DFT results

Q: What does r2SCAN+U give for Sr2FeUO6 in P2_1/c (remark: the crystal is unstable)?
A: The energy to give off O2 is 5.44 eV per molecule.

Task: estimate the r2SCAN meta-GGA result for Hg2W2O7 in P2/c.
Answer: energy to give off O2 2.41 eV per molecule and mass that the first step gives off as O2 1.8 %

Q: What does r2SCAN+U give for Pb4Ti3TeO13 in R3m?
A: The energy to give off O2 is 3.47 eV per molecule and the mass that the first step gives off as O2 is 1.3 %.

Task: estimate the r2SCAN meta-GGA result for layered perovskite Sr2RuO4 in I4/mmm.
Answer: energy to give off O2 4.53 eV per molecule and mass that the first step gives off as O2 4.7 %

Q: What does r2SCAN+U give for Li5Ni3Sn2O10 in P1 (remark: the crystal is unstable)?
A: The energy to give off O2 is 0.73 eV per molecule.

Q: What does HSE06 hybrid DFT give for ilmenite-type MgSnO3 in R-3 (remark: the crystal is unstable)?
A: The energy to give off O2 is 4.90 eV per molecule.

Q: What does DFT (PBEsol) give for Sr4Ir6O19 in I23 (species: O2, start: crystal)?
A: The energy to give off O2 is 2.13 eV per molecule and the mass that the first step gives off as O2 is 1.3 %.

Task: estimate the r2SCAN meta-GGA result for BaGeSi3O9 in P-6c2 (species: O2).
Answer: energy to give off O2 5.75 eV per molecule and mass that the first step gives off as O2 7.3 %